Task: estimate the DFT-HSE06 result for lanthanum dicyanamide (Cmcm, No. 63).
Answer: calculated bandgap energy 5.02 eV

Q: What does DFT-HSE06 give for silver(III) oxide (Fdd2, No. 43)?
A: The calculated bandgap energy is 1.75 eV.

Task: estimate the r2SCAN+rVV10 result for X1-gadolinium oxyorthosilicate (remark: the magnetic order is undecided).
Answer: net spin moment 0.00 μ_B/atom

Q: What does r2SCAN+rVV10 give for thorutite (thorium titanate)?
A: The modulus of rigidity is 70 GPa and the Young's modulus of elasticity is 183 GPa.

Q: What does DFT-r2SCAN give for the (0001) surface plane of Nb₆As₂S₇ (P6̄2m, No. 189) (remark: on (0001), nearest to As and S)?
A: The dissociative adsorption barrier of gas-phase H₂ (r2SCAN) is 1.3 eV, the energy of the H₂ dissociation transition state with the r2SCAN functional is 1.30 eV and the r2SCAN energy of H₂ fragments coadsorbed on neighboring sites is 0.51 eV.

Q: What does DFT-PBEsol give for NiCu44Ge5 (Pmm2)?
A: The bulk modulus B_0 is 159 GPa.

As measured, Hg (solid, R-3m) has a density of 14.17 g/cm³ (solid at melting point) and a cohesive energy of 15.45 kcal/mol (heat of sublimation at 0 K).
Task: estimate the DFT-r2SCAN result for mercury (P6/mmm, No. 191).
Answer: crystallographic density D_x 12.62 g/cm^3, energy of cohesion 0.46 eV/atom and total DOS at the Fermi energy 0.277 per eV per atom

Q: What does DFT-HSE06 give for NdZnSbO (P4/nmm) (remark: 4f levels left out)?
A: The calculated bandgap energy is 0.85 eV.